Calculated properties

LaAcAl2O6 [P4/mmm] (temperature: 300) was studied in Boltzmann equation in PET-MAD, on a structure that the potential relaxed and DFT didn't, where its fractional contribution of the wave-like channel to κph at room temperature from the BTE using a machine-learning potential (MLP) equals 5.00 %, its four-phonon scattering fraction for heat-carrying phonons at room temperature (BTE, MLIP) equals 5.0 %, its MLIP-BTE mean free path Λ50 at 50% thermal conductivity accumulation at room temperature equals 7.6 nm, its 300 K lattice thermal conductivity (LTC) along a from the Peierls–Boltzmann equation using a machine-learned potential equals 11.88 W m-1 K-1, its bb component of the lattice thermal conductivity tensor at room temperature (BTE with MLIP force constants) equals 11.88 W m-1 K-1 and its c-axis κ_lat at room temperature from Boltzmann transport with a machine-learned force field equals 12.37 W m-1 K-1.
Within r2SCAN's bands fitted to HSE06's (with spin-orbit coupling), orthorhombic ordered SnTe0.5Se0.5 [Pmc21] (temperature: 900, bands: hse06, carriers: electrons, doping: 19) is found to have a band gap used in the calculation (HSE06 with spin-orbit coupling) of 0.70 eV.